According to PBE+rVV10L, tetragonal Hf$_{2}$ZrCN$_{2}$ (001) (space group I4/mmm) (slab thickness = 6.9 Å) has a work function of 2.55 eV.
At the PBEsol level, trigonal MnFeNi (11$\bar{2}$0) (space group P3m1) (slab thickness = 3.6 Å) (remark: doubtful) shows a magnetic moment of 1.54 Bohr magnetons per atom.
According to r2SCAN, the (010) surface of PtCu2 (space group P21/m) (5.4 Å film) has a work function of 4.82 eV.
At the MACE-MPA-0 (machine-learned potential) level, a neutral As vacancy defect ($\mathrm{Vac_{As}}$) (next to 1 Ga and 3 In) in trigonal ordered In$_{0.5}$Ga$_{0.5}$As (space group P3m1) (36-atom supercell, referenced to the pure elements) shows a formation energy of 1.69 eV.
At the HSE06 level, a substitutional Li dopant ($\mathrm{Li_{C}}$) (site 1 of 2) in graphite (C) (space group P6$_{3}$/mmc) (Li doping level: 3.57%) (remark: doubtful: the cell's symmetry or starting geometry may have kept it from a lower structure) shows a total spin moment m$_{s}$ of the cell of 3 μ_B and a max. atomic spin moment m$_{s}$ of 0.296 μ_B.
At the rev-vdW-DF2 level, a 2D sheet of Ti$_{2}$SnS$_{3}$Se$_{3}$ (remark: doubtful: the cell and its end members may not have kept one structure) shows an enthalpy of mixing from the two-dimensional end members TiSSe and SnSSe of the same structure type of 64.70 meV per atom.
At the RPBE+D3 level, O at the N position ($\mathrm{O_{N}}$) in trigonal Ca$_{2}$NH (space group P$\bar{3}$m1) (site fraction 1/9) shows a total spin moment m$_{s}$ of the cell of 1 μ_B and a max. atomic spin moment m$_{s}$ of 0.013 μ_B.
At the r2SCAN level, hexagonal AlInO$_{3}$ (10$\bar{1}$0) (space group P6$_{3}$/mmc) (slab thickness = 8.5 Å) shows an electron affinity χ of 3.93 eV.
At the LDA level, a 2D sheet of ordered TiS$_{0.5}$Te$_{1.5}$ shows a work function of 5.03 eV.
According to PBEsol, As at the Ge position ($\mathrm{As_{Ge}}$) (site 2 of 7) in rhombohedral ordered Ge$_{0.875}$Si$_{0.125}$ (space group R3m) (As doping level: 14.3%) has a computed HOMO-LUMO energy gap ΔE$_{HL}$ of 0.000 eV.
According to LDA, monoclinic LaAu$_{3}$SnAl (space group P2/m) has a DOS near E$_{F}$ (about ±0.4 eV) of 0.410 states/eV per atom.
At the r2SCAN level, monoclinic AlB$_{2}$N$_{3}$ (010) (space group Cc) (slab thickness = 4.0 Å) shows a VBM depth below vacuum of 6.02 eV.